MoO(SO4) in P-1 / r2SCAN+U / effective mass of electrons in the [011] direction 0.39 mₑ
pentafluorophosphorane (PF5) in I4/m / r2SCAN+rVV10 / electric field gradient (EFG) Vzz at phosphorus nuclei 11.7 ×10²¹ V/m² / P quadrupolar asymmetry parameter ηQ 0.00
Zn4Pd5Zr in P4/mmm / r2SCAN meta-GGA / Drude plasma frequency 5.27 eV / Fermi-surface rms average of vF 6.51 ×10⁵ m/s / ρλ 12.4 ×10⁻¹⁶ Ω m² / smallest principal plasma frequency 4.41 eV / largest principal plasma frequency 5.65 eV / ρλ along the most favorable axis 10.2 ×10⁻¹⁶ Ω m²
CaTa2O6 in C2/m / r2SCAN meta-GGA / electron effective mass along b 0.61 mₑ / electron effective mass m* along a direction tilted 10° from the reciprocal axis a* 2.0 mₑ / electron effective mass me* at 10° from c 6.2 mₑ
ScCu4Sn in F-43m / r2SCAN meta-GGA / reflectivity at 450 nm 62 % / reflectivity at 550 nm 69 % / reflectivity at 633 nm 74 % / reflectivity at 650 nm 75 %
ZnAu2Cu5 in I4/mmm / r2SCAN meta-GGA / reflectivity at 450 nm 59 % / reflectivity at 550 nm 71 % / reflectivity at 633 nm 83 % / reflectivity at 650 nm 85 %
Zn2Cd3TeSe4 in Imm2 / HSE06 hybrid DFT / calculated Eg (direct) 1.28 eV / calculated band gap with SOC 1.20 eV / calculated minimum direct band gap with spin-orbit coupling 1.20 eV
MnPuO6H2 in Cm / r2SCAN meta-GGA / μ_Mn 2.43 μB / μ_Pu 2.04 μB
FeCuNa2F7 in Cc / HSE06 hybrid DFT / maximum absolute local magnetic moment on Fe (atomic-sphere integration) 4.11 μB / maximum absolute local magnetic moment on Cu (atomic-sphere integration) 0.83 μB / maximum absolute local magnetic moment on F (atomic-sphere integration) 0.11 μB
C6H8ClNO in P21/c / r2SCAN+rVV10 / nearest-neighbour bond length d(H–O) 0.99 Å / nearest-neighbour bond length d(H–N) 1.04 Å / nearest-neighbour bond length d(C–H) 1.08 Å / nearest-neighbour bond length d(C–N) 1.34 Å / nearest-neighbour bond length d(H–Cl) 2.03 Å
InPtEu in Pnma / r2SCAN meta-GGA / per-atom electron population of the occupied In(5s) states 1.1 / In 5s-band center vs. EF (occupied states) -5.84 eV / per-atom electron population of the occupied In(5p) states 2.0 / In 5p-band center vs. EF (occupied states) -2.80 eV
GaIn2Y in P4/mmm / r2SCAN meta-GGA / ρλ figure of merit along the worst transport axis 14.3 ×10⁻¹⁶ Ω m²